First-principles data

| Crystal | Symmetry | Theory | Result | experiment |
|---|---|---|---|---|
| hexagonal Li$_5$SrO$_2$N | P6$_3$/mmc | HSE06 | theoretical least direct gap 3.61 eV | - |
| rhombohedral CaLa$_2$ZrO$_6$ | R3 | HSE06 | theoretical least direct gap 5.83 eV | - |
| tetragonal RbLiMgI$_4$ | I$\bar{4}$ | HSE06 | theoretical least direct gap 5.04 eV | - |
| monoclinic Tl$_2$Hg$_3$Se$_3$S | Cc | HSE06 | theoretical least direct gap 2.08 eV | - |
| RbNa2ScF6 | R3c | HSE06 | theoretical least direct gap 8.71 eV | - |
| monoclinic BiOsSe | P2$_1$/c | HSE06 | theoretical least direct gap 1.48 eV | - |
| double perovskite Ba$_2$YBiO$_6$ | - | HSE06 | theoretical least direct gap 3.86 eV | - |
| NaUWO6 | P21 | r²SCAN+U | theoretical least direct gap 2.13 eV | - |
| rhombohedral CsSc$_2$InSe$_4$ | R$\bar{3}$m | HSE06 | theoretical least direct gap 2.00 eV | - |
| double perovskite Pb$_2$MgTeO$_6$ | R$\bar{3}$ | r²SCANh | theoretical least direct gap 4.38 eV; density 8.69 g/cm³; energy above competing phases 5 meV/atom | - |
| tetragonal B$_2$PN | I$\bar{4}$2d | r²SCANh | theoretical least direct gap 3.33 eV; density 3.24 g/cm³; energy above competing phases 477 meV/atom | - |
| monoclinic Li$_2$Mn$_3$V$_2$Cl$_{12}$ | C2/m | PBE | theoretical least direct gap 1.10 eV | - |
| monoclinic GaAsO$_3$ | P2$_1$ | HSE06 | theoretical least direct gap 5.18 eV | - |
| trigonal Cu$_3$Mn$_4$F$_{14}$ | P3 | r²SCAN | theoretical least direct gap 0.37 eV | - |
| BaTa2O6 | P-31m | HSE06 | theoretical least direct gap 6.14 eV | BaTa2O6 (tetragonal, P4/mbm): band gap = 3.8 eV |
| orthorhombic LiCuO$_2$ | Imm2 | r²SCAN+rVV10 | theoretical least direct gap 0.93 eV | - |